DFT-PBE gives ordered Ge0.25Si0.75O2 (C2/m) ((100) biaxial strain, ε = -3%) a longest Si bond length in the first coordination shell of 1.878 Å and a strain along the (100) plane normal of 2.949 %.
DFT-PBEsol gives Si2CO6 (C222) (at 2.5 GPa) a longest Si bond length in the first coordination shell of 1.609 Å and a volumetric strain of -1.531 %.